* tetragonal Fe$_2$MnTaC (space group P4/mmm): r²SCAN + SOC magneto-crystalline anisotropy energy density K$_{MCA}$ -1.15 MJ/m³, magnetic anisotropy energy (MAE) -0.13 meV per magnetic atom
* monoclinic Ir$_2$Y$_5$O$_{12}$ (001) surface (space group C2/m), terminated by YO$_2$ over 2 O, from the bulk band edges: HSE06 surface ionization potential 5.01 eV
* tetragonal Sn$_3$GaPd$_4$Sr$_2$ (space group P$\bar{4}$m2): r²SCAN shear elastic modulus 16.2 GPa, tensile modulus 45.6 GPa, universal anisotropy index (5G_V/G$_R$ + K$_V$/K$_R$ − 6) 0.98
* La5Sn2Ge (space group Pbam): r²SCAN T$_{Curie}$ 305 K, mean-field critical temperature 424 K, paramagnetic Curie–Weiss temperature 424 K, magnon energy bandwidth 403 meV, spin-wave stiffness coefficient 823 meV Å², micromagnetic exchange constant 3.4 pJ/m
* quartz-type boron arsenate (space group P3$_1$21), electrons in the conduction band: r²SCAN + SOC 900 K Seebeck coefficient when doped to 1e+21 carriers per cubic centimeter -52 μV K⁻¹
* tetragonal Zn$_4$AuY$_5$ (space group P4/mmm), gold-197 Mössbauer spectra: r²SCAN QS(Au) -0.93 mm/s, V$_{zz}$ at the Au nucleus -8.80 ×10²¹ V/m², EFG asymmetry parameter η at the Au site 0.00
* C19H18N2 (space group P-1): r²SCAN+rVV10 shifted to the HSE06 gap ν$_d$ 9.0
* monoclinic CuSrSbTe$_3$ (space group P2$_1$/m), electrons in the conduction band: HSE06 + SOC 300 K Seebeck coefficient when doped to 1e+21 carriers per cubic centimeter -28 μV K⁻¹
* orthorhombic AuPd$_4$ (space group Immm): r²SCAN V$_{zz}$ at the Au nucleus -1.16 ×10²¹ V/m², EFG asymmetry parameter η at the Au site 0.66, absolute value of the nuclear quadrupole coupling constant of gold 15.4 MHz, highest Au NQR frequency 8.22 MHz
* tetragonal Ca$_5$Ge$_2$Sb (space group I4/mcm): r²SCAN E$_{form}$ -0.91 eV atom⁻¹
* Cu2HgSiSe2S2 (space group C2): GW (G0W0@r²SCAN) theoretical E$_g$ 1.13 eV
* monoclinic AuYCaTe$_3$ (space group P2$_1$/m): r²SCAN+rVV10 V$_{zz}$ at the Au nucleus 11.1 ×10²¹ V/m², EFG asymmetry parameter η at the Au site 0.54, absolute value of the nuclear quadrupole coupling constant of gold 146 MHz, highest Au NQR frequency 76.7 MHz
* MgSeO4 (space group Pnma), O vacancy, site 4c at 0.12 0.25 0.79: r²SCAN with HSE06 band edges (remark: further charges may be stable) 0–0 transition energy for electron capture starting from charge state +1 4.04 eV, relaxation energy for electron capture in charge state +1 1.06 eV, mean phonon energy of the q → q − 1 electron-capture transition with q = +1 68 meV, lower limit on the Huang–Rhys factor for electron capture by a center of charge +1 15.6, classical activation energy for non-radiative electron capture by a centre of charge +1 2.11 eV, emission peak energy for radiative electron capture in charge state +1 2.99 eV
* trigonal IrScSrO$_6$ (space group P312): HSE06 theoretical smallest direct band-gap energy E$_g$,dir 1.00 eV
* orthorhombic SnIn$_2$O$_5$ (space group Cmcm), Sb$_{Sn}$, in the growth that favours it most: r²SCAN with HSE06 band edges E$_{form}$ at the VBM (q = 0) 0.07 eV
* monoclinic IrPbBr$_6$ (space group C2/m), iridium-193 Mössbauer spectra: r²SCAN+rVV10 QS(Ir) 2.66 mm/s, V$_{zz}$ at the Ir nucleus 16.6 ×10²¹ V/m², EFG asymmetry parameter η at the Ir site 0.51